First-principles data

According to r²SCAN, Cu2HgSiS2Se2 in Fmm2 has a conduction-band effective mass of 0.14 m_e.
At the r²SCAN level, CaTlSbCl6 in P312 shows a conduction-band effective mass of 1.23 m_e.
At the TM level, ilmenite-type CaPbO3 in R-3 shows a conduction-band effective mass of 0.33 m_e.
At the PBEsol+D3(BJ) level, BaSnSeO6 in P312 shows a conduction-band effective mass of 0.58 m_e.
According to PBEsol, SrSiN2 in I-42d has a conduction-band effective mass of 1.03 m_e.
According to HSE06, SrAl2S4 in I422 has a conduction-band effective mass of 0.54 m_e.
At the HSE03+SOC level, SrCaZr2O6 in Imm2 shows a conduction-band effective mass of 0.69 m_e.
According to BEEF-vdW, Rb2CaZnF6 in Fm-3m has a conduction-band effective mass of 0.56 m_e.
According to r2SCAN+rVV10, Fr2AgAsCl6 in Fm-3m has a conduction-band effective mass of 0.35 m_e.
According to PBEsol, YSc3Ga2N6 in P2/m has a conduction-band effective mass of 0.20 m_e.
According to PBEsol, Ga2Al2S2TeSe3 in P1 has a conduction-band effective mass of 0.23 m_e.
At the r²SCAN level, Mg4P2O in I4/mmm shows a conduction-band effective mass of 0.33 m_e.